crystal & space group & system & functional & remark & result \\
\hline
TiN & No. 225 & ordered Mn-for-Ti substitution (1 per 8 Ti sites), neutral Ti7MnN8 cell of symmetry Fm-3m, in tension along [100], other stresses relaxed & r2SCAN meta-GGA & - & transverse strain along [010] at 15% tensile strain -2.4 %; transverse strain along [010] at 17.5% tensile strain -2.8 %; transverse strain along [010] at 20% tensile strain -3.2 % \\
cubic CuPd & No. 221 & in tension along [100], other stresses relaxed & r2SCAN meta-GGA & - & ε$_{trans}$ (⊥ load, ⊥ [010]) at ε$_{axial}$ = +1% -0.4 %; ε$_{trans}$ (⊥ load, ⊥ [010]) at ε$_{axial}$ = +2.5% -1.1 % \\
BaTiO3 & P4mm & tetragonal perovskite structure, in tension along [111], other stresses relaxed & r2SCAN meta-GGA & in r2SCAN the structure is unstable, or nearly so, even before it's strained & transverse strain along [1$\bar{1}$0] at 8.1% tensile strain 1.1 % \\
GaAs & No. 216 & ordered N-for-As substitution (1 per 8 As sites), neutral Ga8As7N cell of symmetry F-43m, in tension along [111], other stresses relaxed & r2SCAN meta-GGA & the structure may change to another form before the highest stress & ε$_{trans}$ (⊥ load, ⊥ [1$\bar{1}$0]) at ε$_{axial}$ = +6.6% -0.7 %; ε$_{trans}$ (⊥ load, ⊥ [1$\bar{1}$0]) at ε$_{axial}$ = +9.1% -0.9 %; ε$_{trans}$ (⊥ load, ⊥ [1$\bar{1}$0]) at ε$_{axial}$ = +11.6% -1.1 %; ε$_{trans}$ (⊥ load, ⊥ [1$\bar{1}$0]) at ε$_{axial}$ = +14.1% -1.2 %; ε$_{trans}$ (⊥ load, ⊥ [1$\bar{1}$0]) at ε$_{axial}$ = +16.6% -1.4 %; ε$_{trans}$ (⊥ load, ⊥ [1$\bar{1}$0]) at ε$_{axial}$ = +19.1% -1.4 % \\
cubic ZrN & No. 225 & under a constant hydrostatic pressure of 8 GPa, in tension along [111], other stresses relaxed, stress and strain counted from the hydrostatic state & r2SCAN meta-GGA & - & transverse strain along [1$\bar{1}$0] at 15% tensile strain -3.5 %; transverse strain along [1$\bar{1}$0] at 17.5% tensile strain -3.8 %; transverse strain along [1$\bar{1}$0] at 20% tensile strain -4.1 % \\
cubic Mo$_{3}$Si & No. 223 & Cr3Si-type structure, in tension along [111], other stresses relaxed & r2SCAN meta-GGA & - & ε$_{trans}$ (⊥ load, ⊥ [1$\bar{1}$0]) at ε$_{axial}$ = +15% -3.9 %; ε$_{trans}$ (⊥ load, ⊥ [1$\bar{1}$0]) at ε$_{axial}$ = +17.5% -4.5 %; ε$_{trans}$ (⊥ load, ⊥ [1$\bar{1}$0]) at ε$_{axial}$ = +20% -5.1 %; ε$_{trans}$ (⊥ load, ⊥ [1$\bar{1}$0]) at ε$_{axial}$ = +22.5% -5.8 %; ε$_{trans}$ (⊥ load, ⊥ [1$\bar{1}$0]) at ε$_{axial}$ = +25% -6.5 % \\
Mo & No. 229 & ordered Be-for-Mo substitution (1 per 16 Mo sites), neutral Mo15Be cell of symmetry Pm-3m, in tension along [100], other stresses relaxed & r2SCAN meta-GGA & - & transverse strain along [010] at 13.8% tensile strain -4.0 %; transverse strain along [010] at 15% tensile strain -4.6 % \\
Ru & No. 194 & ordered Pb-for-Ru substitution (1 per 16 Ru sites), neutral Ru15Pb cell of symmetry P-6m2, in tension along [0001], other stresses relaxed & r2SCAN meta-GGA & run without spin, though a magnetic state lies lower at the highest stress & transverse strain along [2$\bar{1}$$\bar{1}$0] at 1% tensile strain -0.3 %; transverse strain along [2$\bar{1}$$\bar{1}$0] at 2.5% tensile strain -0.6 %; transverse strain along [2$\bar{1}$$\bar{1}$0] at 5% tensile strain -1.1 %; transverse strain along [2$\bar{1}$$\bar{1}$0] at 7.5% tensile strain -1.5 %; transverse strain along [2$\bar{1}$$\bar{1}$0] at 8.8% tensile strain -1.8 %; transverse strain along [2$\bar{1}$$\bar{1}$0] at 10% tensile strain -2.0 % \\
cubic LiF & No. 225 & in tension along [100], other stresses relaxed & r2SCAN meta-GGA & - & ε$_{trans}$ (⊥ load, ⊥ [010]) at ε$_{axial}$ = +1% -0.2 %; ε$_{trans}$ (⊥ load, ⊥ [010]) at ε$_{axial}$ = +2.5% -0.6 %; ε$_{trans}$ (⊥ load, ⊥ [010]) at ε$_{axial}$ = +5% -1.2 %; ε$_{trans}$ (⊥ load, ⊥ [010]) at ε$_{axial}$ = +7.5% -1.6 % \\
orthorhombic NiAl$_{3}$ & No. 62 & cementite-type structure, axes c < a < b, in tension along [010], other stresses relaxed & r2SCAN meta-GGA & past the first instability in r2SCAN & transverse strain along [100] at 12.5% tensile strain -7.6 %; transverse strain along [100] at 13.5% tensile strain -8.6 %; transverse strain along [100] at 15% tensile strain -10.5 %; transverse strain along [100] at 17.5% tensile strain -15.0 % \\